Computed values

Q: What does HSE06 give for monoclinic Zr4InScN6 (C2/m, #12)?
A: The E_f is -1.49 eV per atom.

Task: estimate the LDA result for rhombohedral InB4P5 (R3m, #160).
Answer: E_f -0.24 eV per atom

Task: estimate the PBEsol result for orthorhombic Ti2ZrTaN4 (Pmm2, #25).
Answer: E_f -1.67 eV per atom

Task: estimate the PET-OMat-S (machine-learned potential) result for Hg2Zn3S2Te3 (R3m).
Answer: E_f -0.35 eV per atom

Task: estimate the PBEsol result for tetragonal CrRbSe2 (I-4m2, #119).
Answer: E_f -0.60 eV per atom

Task: estimate the r2SCAN result for Hf2N2S (I4/mmm).
Answer: E_f -1.82 eV per atom

Q: What does PBEsol give for tetragonal Pt4Fe (I4/m, #87)?
A: The E_f is -0.12 eV per atom.

Q: What does r2SCAN give for cubic Hg3BeS4 (P-43m, #215)?
A: The E_f is -0.41 eV per atom.

Task: estimate the r2SCAN+D3(BJ)-ATM result for ZrTi3N4O2 (Amm2).
Answer: E_f -2.20 eV per atom

Q: What does WC give for Ca2MgNBi (P4/mmm)?
A: The E_f is -0.94 eV per atom.

Task: estimate the PET-OMat-S (machine-learned potential) result for monoclinic LaIn2BiTe6 (Cm, #8) (remark: doubtful: it includes the strain energy of another functional's geometry).
Answer: E_f -0.53 eV per atom

Task: estimate the LDA result for hexagonal BaAs (P-6m2, #187) (remark: doubtful: it includes the strain energy of another functional's geometry).
Answer: E_f -1.01 eV per atom

Q: What does RPA@r2SCAN give for rhombohedral HgCaCl2 (R-3m, #166)?
A: The E_f is -1.97 eV per atom.

Task: estimate the rev-vdW-DF2 result for cubic CdAu2Sc (Fm-3m, #225) (remark: doubtful: it includes the strain energy of another functional's geometry).
Answer: E_f -0.62 eV per atom

Q: What does rVV10 give for trigonal Sc4SnSe7 (P-3m1, #164)?
A: The E_f is -1.42 eV per atom.

Task: estimate the rVV10 result for orthorhombic GaInTe3 (Cmc21, #36).
Answer: E_f -0.24 eV per atom

Q: What does PBEsol give for rhombohedral Al3B2As5 (R3m, #160)?
A: The E_f is -0.07 eV per atom.

Q: What does r2SCAN give for triclinic SnHgCuNaSSe3 (P1, #1)?
A: The E_f is -0.54 eV per atom.

Q: What does AM05 give for tetragonal Al3Mo4Ti (I4/mmm, #139) (remark: doubtful: it includes the strain energy of another functional's geometry)?
A: The E_f is -0.10 eV per atom.

Q: What does rVV10 give for trigonal PtZrHfTe6 (P3m1, #156)?
A: The E_f is -0.64 eV per atom.

Q: What does RPA@r2SCAN give for tetragonal Zn3BeO4 (I-42m, #121)?
A: The E_f is -2.03 eV per atom.

Task: estimate the r2SCAN result for Cu2MgSiSeSTe2 (Cm).
Answer: E_f -0.51 eV per atom

Q: What does r2SCAN+D3(BJ) give for triclinic GaInZnS3Te (P1, #1) (remark: doubtful: it includes the strain energy of another functional's geometry)?
A: The E_f is -0.79 eV per atom.

Task: estimate the PBEsol result for orthorhombic AgNaSe (Cmme, #67).
Answer: E_f -0.51 eV per atom

Task: estimate the PET-OMAD-S (machine-learned potential) result for MgSnS3 (Pnma).
Answer: E_f -0.71 eV per atom

Task: estimate the r2SCAN result for tetragonal AcKPH (P4/nmm, #129).
Answer: E_f -0.82 eV per atom

Q: What does PBEsol give for LiAl2S3I (Cm)?
A: The E_f is -1.13 eV per atom.

Q: What does BLYP give for rhombohedral Rh3Ca2P (R-3m, #166)?
A: The E_f is -0.82 eV per atom.

Q: What does r2SCAN give for monoclinic Cd2Pb4Se3STe2 (Cm, #8)?
A: The E_f is -0.59 eV per atom.

Q: What does AM05 give for Zn2HgSnS4 (Pmm2) (remark: doubtful: it includes the strain energy of another functional's geometry)?
A: The E_f is -0.31 eV per atom.

Q: What does r2SCAN give for monoclinic NbCaBa2S6 (C2/m, #12)?
A: The E_f is -1.77 eV per atom.

Task: estimate the vdW-DF-cx result for hexagonal AuSrP (P-6m2, #187) (remark: doubtful: it includes the strain energy of another functional's geometry).
Answer: E_f -0.94 eV per atom